[r2SCAN] Ni3HgAl2 (P4/mmm): density of states within about 0.4 eV of the Fermi energy = 0.460 states/eV per atom
[r2SCAN-L] hexagonal TaN (P6₃/mmc): density of states within about 0.4 eV of the Fermi energy = 0.168 states/eV per atom
[r2SCAN] ScInTeSe (Pm), 1 + 1 superlattice: density of states within about 0.4 eV of the Fermi energy = 0.475 states/eV per atom
[r2SCAN] hexagonal ordered TiSe₀.₅S₀.₅ (P6̄m2), 1 + 1 superlattice: density of states within about 0.4 eV of the Fermi energy = 0.304 states/eV per atom
[TM] cubic Y₂CdAg (Fm3̄m): density of states within about 0.4 eV of the Fermi energy = 0.964 states/eV per atom
[PBEsol] tetragonal IrCo₂Ni₂ (P4/m), 1 + 1 superlattice: density of states within about 0.4 eV of the Fermi energy = 1.450 states/eV per atom, spin polarisation of the electronic states near the Fermi level = -22.44 %, largest atomic spin magnetic moment = 1.524 μB
[r2SCAN] MnP-type ZrTe: density of states within about 0.4 eV of the Fermi energy = 0.444 states/eV per atom
[r2SCAN] tetragonal SnWO₄ (I4₁md): density of states within about 0.4 eV of the Fermi energy = 0.504 states/eV per atom
[r2SCAN] Am2O2BrCl (P21/m), 2 + 2 superlattice (remark: doubtful): density of states within about 0.4 eV of the Fermi energy = 0.777 states/eV per atom, spin polarisation of the electronic states near the Fermi level = 100 %
[LDA] orthorhombic YSn (Cmcm): density of states within about 0.4 eV of the Fermi energy = 0.567 states/eV per atom
[PBEsol] A15 Nb₃Sn: density of states within about 0.4 eV of the Fermi energy = 1.184 states/eV per atom
[HSE06] In2SeS (P4/mmm), 1 + 1 superlattice: density of states within about 0.4 eV of the Fermi energy = 0.379 states/eV per atom